Computed values

Crystal, Space group, System, Method, Work function [eV]
SrNi3Ge2(10-10) surface, P63/mmc, 3.5-Å-thick slab, DFT-PBEsol, 4.35
TiAu2Zn2(0 0 1) surface, Cmcm, 4.3-Å-thick slab, r2SCAN+SOC, 4.50